{"compound": "ThAl₂", "space_group": "I4₁/amd, tetragonal", "method": "r2SCAN, from the Fermi surface", "average plasma frequency [eV]": 1.59}
{"compound": "rhombohedral perovskite BiAlO₃", "system": "neutral O vacancy (VO), O-rich", "method": "r²SCAN", "defect formation energy [eV]": 5.18}